Simulation summary

Crystal; Symmetry; Theory; Remark; Result
SnGa₂Te; No. 122; G0W0@HSE06 with spin-orbit coupling; -; "signed inversion gap at the G0W0 level (negative when bands are inverted) 0.64 eV; energy margin of the class assignment at the G0W0 level 0.64 eV"
Sc2Fe3Si; P63/mmc; DFT (r2SCAN); only rough, in a semimetal; plasma frequency anisotropy ω_p,mid/ω_p,max along the principal axes 0.78